Computed values

When NiSe in R-3m (at the lattice parameters of NiTe) is calculated with DFT (LDA) (remark: without LO-TO splitting), the highest Γ-point phonon frequency is 270 cm-1.
We ran M06 on Mg5HgO6 in P2/m and found that its calculated Eg is 3.95 eV.
When YCd2PO6 in R-3 is calculated with GW (G0W0@HSE06), the calculated Eg is 4.20 eV.
We ran DFT-r2SCAN on Si5C2Ge3 in R3m and found that its V/N is 16.6 Å^3/atom.
We ran DFT-r2SCAN on GaAl2P2As in Imm2 and found that its calculated Eg is 1.78 eV.
When V6PtCd in Pm-3 (on the lattice of V6PtIn) is calculated with MS-PBEl (remark: doubtful: the average over energy may be far from the value at the Fermi level itself, and can even change the other way), the DOS near EF (about ±0.2 eV) is 1.251 states/eV per atom.
When Ag2Sb in Fm-3m is calculated with MACE-MPA-0 (machine-learned potential) (remark: without LO-TO splitting), the highest Γ-point phonon frequency is 118 cm-1.
We ran HSE06+D3 on Ca2AsPS6 in R3 and found that its ρ_calc is 2.504 g/cm³, its nearest-neighbor distance averaged over all atoms is 2.238 angstrom, its a is 6.568 angstrom, its c-axis lattice parameter is 20.15 angstrom, its mean separation ⟨d⟩ between phosphorus and its 4 closest neighbors is 2.090 angstrom and its mean separation ⟨d⟩ between arsenic and its 4 closest neighbors is 2.191 angstrom.
We ran PET-OMat-S (machine-learned potential) on Na2Mg2SbP in P4mm (1/1 superlattice) and found that its V/N is 24.7 Å^3/atom.
When CoPt2Ni in P2/m (+2.4% (001) biaxial strain, out-of-plane dimension fixed) is calculated with DFT-r2SCAN (remark: without LO-TO splitting), the highest Γ-point phonon frequency is 222 cm-1.
When MgInCu3Ag in R3m is calculated with HSE12s, the DOS near EF (about ±0.2 eV) is 0.372 states/eV per atom.
When LaCuAl2Ga in I4mm (+3% (001) biaxial strain, out-of-plane dimension fixed) is calculated with r2SCAN+SOC, the DOS near EF (about ±0.2 eV) is 0.292 states/eV per atom, the strain energy per atom is 19.82 meV per atom and the average in-plane normal stress (+ tensile, − compressive) is 5.138 GPa.
We ran DFT-r2SCAN on Li2PtH6 in Fm-3m (+2.4% (001) biaxial strain) (remark: without LO-TO splitting) and found that its highest Γ-point phonon frequency is 2204 cm-1.
We ran DD-r2SCANH on Ba2Ta2O7 in Imma (sheared by +3.6% between the [001] and [010] axes) and found that its calculated smallest direct gap is 5.396 eV.
We ran DFT-r2SCAN on Sr2NiCuSb2 in P-6m2 (+2.4% (0001) biaxial strain, out-of-plane dimension fixed) (remark: without LO-TO splitting) and found that its highest Γ-point phonon frequency is 176 cm-1.
We ran DFT-r2SCAN on Au2CdSiS4 in Pmn2_1 (remark: doubtful) and found that its orientationally averaged effective hole mass (harmonic average) is 0.697 m_e.
We ran vdW-DF on alpha-Ti in P63/mmc (+1.2% biaxial strain in the (10-10) plane) and found that its min. optical phonon freq. at Γ (imag. as negative) is 125.8 cm-1.
When CaGa2SiN4 in I-42m is calculated with PET-MAD-S 1.6 (machine-learned potential), the min. optical phonon freq. at Γ (imag. as negative) is 204.7 cm-1, the lattice thermal conductivity at room temperature, averaged over x, y and z is 27.48 W/(m·K), the κL perpendicular to c at room temperature is 29.88 W/(m·K), the c-axis component of the lattice thermal conductivity tensor at room temperature is 22.67 W/(m·K) and the orientation-averaged phonon thermal conductivity at room temperature for isotopically pure material is 28.20 W/(m·K).
We ran DFT-r2SCAN on ZrCu4Ga in F-43m and found that its ρ_calc is 8.363 g/cm³, its nearest-neighbor distance averaged over all atoms is 2.582 angstrom, its a is 6.908 angstrom and its mean separation ⟨d⟩ between copper and its 6 closest neighbors is 2.442 angstrom.
When BaCaCu in P4/nmm (at the lattice parameters of BaCaZn) is calculated with DFT-PBEsol, the out-of-plane (c-axis) ρλ product is 21.12 10⁻¹⁶ Ω m².
When Sc2InYN4 in P4mm is calculated with DFT-HSE06, the formation energy from the elements is -1.43 eV/atom.
When Cs2SeI4 in I4/mmm is calculated with SevenNet-0 (machine-learned potential), the formation energy from the elements is -1.07 eV/atom.
We ran MACE-MPA-0 (machine-learned potential) on TaNb2Ti2Mo in Cmmm and found that its min. optical phonon freq. at Γ (imag. as negative) is -39.42 cm-1.
We ran DFT-PBEsol on B4N3As in P3m1 (+1.2% (0001) biaxial strain) and found that its resistivity ρ at 300 K is 67.7 micro-ohm cm.